Simulation summary

Compound; System; Theory; Remark; Result
wurtzite AlN (0001) slab model (space group P63mc, 6 cation layers, no substrate); 2×2 cell, with 1 × (F⁻ added on the positive face and H⁺ added on the negative face) per 33 Å² cell, faces named by its polarization as cut; r²SCAN+rVV10; "not checked against measurements; the film left that phase as it relaxed, and what it became depends on the search"; "spacing between cation layers 1 and 2 (counted from the polarization's positive face) 2.374 Å; spacing between cation layers 2 and 3 (counted from the polarization's positive face) 2.738 Å; spacing between cation layers 3 and 4 (counted from the polarization's positive face) 2.433 Å; spacing between cation layers 4 and 5 (counted from the polarization's positive face) 2.712 Å; spacing between cation layers 5 and 6 (counted from the polarization's positive face) 2.371 Å"
free-standing Hf0.5Zr0.5O2 slab (parent phase: polar orthorhombic Pca21, orientation: (101), cation layers: 8); c is the polar axis, cation planes alternate between Hf and Zr, top and bottom surfaces each carry 3 excess O as peroxide per cell (37 Å²); r²SCAN+rVV10; not checked against measurements; "spacing between cation layers 1 and 2 (counted from the polarization's positive face) 1.681 Å; spacing between cation layers 2 and 3 (counted from the polarization's positive face) 2.066 Å; spacing between cation layers 3 and 4 (counted from the polarization's positive face) 1.896 Å; spacing between cation layers 4 and 5 (counted from the polarization's positive face) 1.801 Å; spacing between cation layers 5 and 6 (counted from the polarization's positive face) 1.919 Å; spacing between cation layers 6 and 7 (counted from the polarization's positive face) 1.829 Å"
a free-standing (110) film of 9 cation layers cut from rock salt (Fm-3m) GaN; bare; r²SCAN+rVV10; "not checked against measurements; it may have no barrier to the lower form; only metastable"; "spacing between cation layers 1 and 2 (counted from the surface, mean of both faces) 1.298 Å; spacing between cation layers 2 and 3 (counted from the surface, mean of both faces) 1.631 Å; spacing between cation layers 3 and 4 (counted from the surface, mean of both faces) 1.437 Å; spacing between cation layers 4 and 5 (counted from the surface, mean of both faces) 1.507 Å"
a free-standing (101) film of 6 cation layers cut from rutile (P42/mnm) GeO2; in-plane lattice relaxed, with areas as cut, bare; r²SCAN+rVV10; not checked against measurements; "spacing between cation layers 1 and 2 (counted from the surface, mean of both faces) 2.383 Å; spacing between cation layers 2 and 3 (counted from the surface, mean of both faces) 2.440 Å; spacing between cation layers 3 and 4 (counted from the surface, mean of both faces) 2.419 Å"
a free-standing (101) film of 2 cation layers cut from rutile (P42/mnm) SnO2; bare; r²SCAN+rVV10; not checked against measurements; spacing between cation layers 1 and 2 (counted from the surface, mean of both faces) 2.508 Å